First-principles data

With GGA-PBEsol, we obtain for a neutral oxygen monovacancy (site 2 of 3) in tantala in Cmmm (28 atoms/cell) a mean outward shift of the defect site's first shell of neighbours of -0.019 Å and a largest shift of a host atom of 0.142 Å. With r2SCAN meta-GGA, we obtain for a neutral silver monovacancy (next to 2 Ag, 5 Ca and 2 Sr) in SrCa$_{3}$Ag$_{4}$ intermetallic in Pmm2 (32 atoms/cell) a mean outward shift of the defect site's first shell of neighbours of 0.020 Å and a largest shift of a host atom of 0.067 Å. With r2SCAN meta-GGA, we obtain for a neutral potassium monovacancy in potassium strontium zinc sulfide K$_{2}$SrZn$_{2}$S$_{4}$ in C2/m (27 atoms/cell) a mean outward shift of the defect site's first shell of neighbours of -0.032 Å and a largest shift of a host atom of 0.279 Å. With r2SCAN meta-GGA, we obtain for a neutral Ti vacancy (13-fold site) in Ti6CuGa2 in P-62m (27-atom cell) a mean outward shift of the defect site's first shell of neighbours of -0.021 Å and a largest shift of a host atom of 0.163 Å. Calculations on a neutral Ge vacancy (next to 4 Si) in Ge3Si7C2 in P3m1 (48-atom cell) with r2SCAN meta-GGA yield a mean outward shift of the defect site's first shell of neighbours of -0.497 Å and a largest shift of a host atom of 0.542 Å. Calculations on a neutral silicon monovacancy (site 7 of 7) in GeSi$_{7}$ in Pmn2$_{1}$ (32 atoms/cell) with r2SCAN meta-GGA yield a mean outward shift of the defect site's first shell of neighbours of -0.544 Å and a largest shift of a host atom of 1.830 Å. With r2SCAN meta-GGA, we obtain for a neutral Ga vacancy in MgAu8Ga2 in P-1 (33-atom cell) a mean outward shift of the defect site's first shell of neighbours of -0.041 Å and a largest shift of a host atom of 0.176 Å. With r2SCAN meta-GGA, we obtain for a neutral nickel monovacancy (next to 8 Al, 1 Ir and 5 Ni) in IrPt$_{2}$Ni$_{3}$Al$_{6}$ intermetallic in P4mm (48 atoms/cell) a mean outward shift of the defect site's first shell of neighbours of -0.033 Å and a largest shift of a host atom of 0.208 Å.